Simulation summary

formula  case  method  remark  result
cubic gallium(III) arsenide  interstitial Ti diffusion, path: the lowest for long-range travel, charge +2  r2SCAN  this method missed its lab check  migration volume ΔVm = ∂Em/∂P 10.6 Å^3; rate of change of the diffusion barrier with equibiaxial tensile strain in the (001) plane, lowest value over orientations -68 meV/%; highest slope of migration energy vs. tensile biaxial strain in the (001) plane among hop orientations -48 meV/%; lower limit over orientations of the slope of hopping barrier versus tensile strain, uniaxial loading along [110] -44 meV/%; max. dE_m/dε over orientations (uniaxial stress ∥ [110], tensile ε > 0) -16 meV/%
non-polar orthorhombic (Pbcn) HfO2 with Al on 12.5% of the cation sites and compensating vacancies on 3.12% of the O sites, with the dopants filling adjacent cation planes in turn, normal to the polar phase's b axis  stress-free, Hf28Al4O62 cell  PBEsol  not checked against measurements  min(apc, bpc, cpc) 4.853 Å; bpc (apc ≤ bpc ≤ cpc) 5.184 Å; longest cell edge in the pseudocubic setting 5.615 Å
amorphous In-Ga-Zn oxide (In:Ga:Zn = 1:1:2)  O atom (bonded to 1 Ga and 2 Zn; 2.99 Å from the defect) at an O vacancy holding one H (charge +1; as H on metal; the missing O was bonded to 1 Ga and 2 Zn; nearest metals Ga at 1.8 Å, Zn at 2.0 Å, Zn at 2.5 Å, Zn at 3.5 Å and Zn at 3.7 Å)  r2SCAN  such values missed their lab check; a learned potential made the glass  nuclear quadrupole coupling constant C_Q of ¹⁷O 4.93 MHz; quadrupole asymmetry parameter η 0.66
electron-induced dipolar dissociation of gaseous ReO3Br into Br⁻ and ReO3⁺  -  r2SCAN-D4//ωB97X-D3(BJ)  not checked against measurements  thermochemical threshold at 0 K 10.95 eV